With the DFT code (rVV10), we obtain for Zr-STF (silica framework with 2 Ge) an E_bind(H₂O) of 78.7 kJ mol⁻¹, a density ρ of 1.92 g cm⁻³ and a PLD of 4.6 angstrom.